Simulation summary

| Compound | Case | Theory | Remark | A_iso(¹³C) [MHz] | Axial component b of the carbon-13 hyperfine tensor (A∥ = a + 2b) [MHz] |
|---|---|---|---|---|---|
| 4H-silicon carbide | H-C pair (H_{i}–C_{Si}), 4H polytype, charge 0, spin 1/2, on the hexagonal site of Si, about Cs symmetry, nucleus: C with 1 C at 1.57 Å and 3 Si at 1.91 to 2.00 Å, 1.57 Å from the atom with the most spin | r2SCAN on HSE06 geometries | in a test radical the isotropic part was over 25% off the all-electron value | -19.3 | -0.35 |
| diamond (carbon) | C-C pair (C_{i}–C_{i}), charge +1, spin 1/2, about C2h symmetry, nucleus: C with 4 C at 1.48 to 1.55 Å, 2.43 Å from the atom with the most spin, mean of 4 alike | r2SCAN on HSE06 geometries | in a test radical the isotropic part was over 25% off the all-electron value | 7.24 | 1.61 |